DFT results

Q: What does MACE-MPA-0 (machine-learned potential) give for Ge2Si11C (space group Imm2) (+0.8% (100) biaxial strain)?
A: The strain energy is 1.325 meV/atom and the avg. in-plane stress (+ = tension) is 1.378 GPa.

Q: What does PET-OMat-S (machine-learned potential) give for Cd4Hf3SnO12 (space group P-1) (-1.5% uniaxial strain along [001])?
A: The strain energy is 2.155 meV/atom and the σ (uniaxial, tension positive) is -3.652 GPa.

Task: estimate the r2SCAN result for GaInPAs (space group Cm) ([001] axis strained by +3%, remaining dimensions unchanged).
Answer: strain energy 8.145 meV/atom and σ (uniaxial, tension positive) 3.545 GPa

Q: What does r2SCAN give for lead sulfide (space group Amm2) (+0.5% (001) biaxial strain)?
A: The strain energy is 0.103 meV/atom and the avg. in-plane stress (+ = tension) is 0.128 GPa.

Q: What does PBEsol give for CoLaGe (space group P4/nmm) (-1.5% (001) biaxial strain) (remark: doubtful)?
A: The strain energy is 4.258 meV/atom.

Task: estimate the PBEsol result for Rh2V5Ta (space group P-4m2) (-2% (001) biaxial strain).
Answer: strain energy 17.82 meV/atom and avg. in-plane stress (+ = tension) -10.48 GPa

Q: What does r²SCAN+D3(BJ) give for C4H4N8O2 (space group P21/c) (+2.4% strain applied along the [001] axis)?
A: The strain energy is 0.055 meV/atom and the σ (uniaxial, tension positive) is 0.093 GPa.

Q: What does PBEsol give for vysotskite (PdS) (space group P42/m) (+2.4% uniaxial strain along [100])?
A: The strain energy is 2.770 meV/atom and the σ (uniaxial, tension positive) is 2.280 GPa.